First-principles data

When ScCu₂Rb₂S₄ [C2/m, monoclinic] is calculated with r2SCAN meta-GGA, the interband ε2 (3 eV) is 4.1 and the interband ε2 (5 eV) is 4.4.